Computed values

1. B1 indium phosphide: DFT (r2SCAN) average In Bader charge 1.00 e, average P Bader charge -1.00 e
2. TaV2P in Cmcm: DFT (r2SCAN) real part of the dielectric function at 633 nm 3.2, ε″(633 nm) 25
3. Y₂RuRh in P4/mmm, No. 123: DFT (r2SCAN) wavelength of the dip in R(λ) 420 nm, dip reflectivity R_dip 35 %
4. ScMg14Zr in P4/mmm: DFT (r2SCAN) average volume per atom 22.4 Å³/atom
5. ZnCr2(SeO3)4 in Pc: r²SCAN+U zz component of the Zn electric-field-gradient tensor in its principal axis system 4.09 ×10²¹ V/m², EFG asymmetry parameter η at the Zn site 0.47, absolute value of the nuclear quadrupole coupling constant of zinc 12.1 MHz, frequency of the uppermost Zn NQR line 3.48 MHz
6. Mg2GaSn2 in Cmc21: DFT (r2SCAN) D(E_F) with spin-orbit interaction 0.33 per eV per atom
7. HfNb₅ in Cmmm, No. 65: DFT (r2SCAN) Hf 5d partial density of states at the Fermi level per eV per Hf atom 1.24, Nb 4d partial density of states at the Fermi level per eV per Nb atom 1.28
8. La₂Pt₁₅Ag₂ in R3̄m, No. 166: DFT (r2SCAN) density of electronic states at ε_F 0.69 per eV per atom
9. GaRh₂O₆ in P4₂/mnm, No. 136: DFT (r2SCAN) net magnetic moment μ 0.00 μB per atom
10. Ta5Ru6In in P2/m: DFT (r2SCAN) volume-normalized absorption cross section of a small nanosphere in water (400–700 nm) 7.6 μm²/μm³, volume-normalized absorption cross section of a small nanosphere in water (700–1350 nm) 4.3 μm²/μm³
11. MgFe(SeO₄)₂ in I4̄m2, No. 119: r²SCAN+U net magnetic moment μ 0.00 μB per atom
12. Hg₂NiTeO₆ in R3̄, No. 148: r²SCAN+U shifted to the HSE06 gap refractive index perpendicular to the c axis at 589 nm 2.37, refractive index n in the crystallographic c direction at λ = 589 nm 2.25
13. Rb₃UPu₂S₆ in C2/m, No. 12: hybrid DFT (HSE06) calculated energy band gap 0.76 eV
14. TlV₃O₈ in P2₁/m, No. 11: DFT (r2SCAN) formation enthalpy -2.34 eV atom⁻¹
15. Rb2NiBr6 in Fm-3m: r²SCAN+U+rVV10 real part of the dielectric function at 633 nm 2.5, ε″(633 nm) 0.80
16. SrPd₄Ag in F4̄3m, No. 216: DFT (r2SCAN) real part of the dielectric function at 633 nm -5.4, ε″(633 nm) 13
17. Nb₈Ge in Fmmm, No. 69: DFT (r2SCAN) volume-normalized absorption cross section of a small nanosphere in water (400–700 nm) 13 μm²/μm³, volume-normalized absorption cross section of a small nanosphere in water (700–1350 nm) 3.0 μm²/μm³
18. Gd2O2(SeO4) in I-42m: DFT (r2SCAN) effective mass of conduction electrons within the a–b plane 0.70 mₑ, effective electron mass in the c direction 0.91 mₑ
19. PuSnBr₅ in P2₁/m, No. 11: r²SCAN+rVV10 average volume per atom 32.0 Å³/atom
20. Sc4ZrRu5 in P4/mmm: DFT (r2SCAN) bare Drude plasma energy 6.63 eV, minimum principal-axis bare plasma energy ħω_p,min 6.33 eV, lowest-energy plasmon 11.32 eV, α_s (opaque sample) 42 %, VLT (10 nm film) 31 %, spectral width of the indefinite-permittivity range 0.00 eV
21. CePtGa3 in I4mm: DFT (r2SCAN) cerium 5d occupation number per atom 2.1, cerium 5d band centre (filled states only, Fermi level at zero) -2.46 eV, cerium 4f occupation number per atom 1.2, cerium 4f band centre (filled states only, Fermi level at zero) -0.35 eV, platinum 5d occupation number per atom 8.9, platinum 5d band centre (filled states only, Fermi level at zero) -3.70 eV
22. matlockite-type barium fluorochloride in P4/nmm, No. 129: DFT (r2SCAN) average Bader volume per Ba atom 24.4 Å³, average Bader volume per Cl atom 31.6 Å³, average Bader volume per F atom 14.3 Å³
23. CsNa2Cl3 in Immm: r²SCAN+rVV10 shifted to the HSE06 gap refractive index along the a axis at 589 nm 1.60, b-axis refractive index at 589 nm 1.59, refractive index n in the crystallographic c direction at λ = 589 nm 1.59
24. YbHfIr₂ in P4/mmm, No. 123: DFT (r2SCAN) average volume per atom 18.3 Å³/atom